Computed values

HSE06 run on BN (F-43m), C on B's site next to a vacancy of B, charge +1, spin 3/2, about Cs symmetry, nucleus: B with 4 N at 1.53 to 1.58 Å, 1.53 Å from the atom with the most spin (remark: in a test radical the isotropic part was over 25% off the all-electron value) finished: isotropic component of the boron-11 hyperfine interaction = -6.65 MHz, A_dip(¹¹B) (A∥ = A_iso + 2A_dip) = 1.09 MHz